DFT results

According to HSE06 ΔSCF on r2SCAN+rVV10 geometries, an F atom (bonded to Mo; F-Mo 1.84 Å; one of 2 alike) of intact adsorbed MoF6 on monoclinic HfO2(001) hydroxylated to 7.6 bridged OH groups/nm² (coverage = 0.95/nm2) (remark: not checked against measurements; at best metastable, as a reacted form is lower; less sure, as electrons probably drifted into a level that the hole pulls down) has a F 1s core-level shift (CLS) from the line of F bound to Mo in gas-phase MoF6 of -2.87 eV.